gas-phase reaction WBr4 + NH3 → WBr3(NH2) + HBr by r2SCAN-D4//PBE0-D3(BJ) (remark: not checked against measurements; the barrier from the reactants' complex may be much higher) => activation enthalpy at 298 K (one step, from separated reactants) 56.4 kJ/mol
O vacancy with added N near the amorphous SiO2/amorphous InGaZnO4 interface, 6.4 Å into the amorphous InGaZnO4 from interface 1 by DFT (r2SCAN) (remark: one site in one model; the glass itself may hold the carrier; includes a wider rearrangement of the stack; an unsure charge correction; the same calculation in HSE06 missed its lab check) => transition level above valence band of amorphous InGaZnO4 (+4/-1) 1.21 eV
GeS2 glass, reaction Ge-S + HF → Ge-F + H-S of one molecule with one Ge-S bond, at one 2.27 Å bond picked as typical, with the attacked Ge bonded to 4 S, and the leaving S to 2 Ge at an angle of 82° to the bond by rev-vdW-DF2 on r2SCAN+rVV10 geometries (remark: barely checked against measurements; a learned potential made the glass; probably about 0.2 eV too low, to judge by coupled cluster on molecules) => transition-state energy (relative to the free gas and the empty glass) 0.84 eV, activation barrier (from the molecule's lowest state beside the bond) 1.06 eV
the reaction SiCl3N(CH3)2* → SiCl2N(CH3)2* + Cl* on Si-terminated tetragonal WSi2(112) by harmonic transition-state theory on RPBE//rev-vdW-DF2 => log10 of the backward rate constant in s⁻¹ (300 °C, per site at unit coverages) -6.0, log10 of the reaction probability per collision from the gas (300 °C) -16.9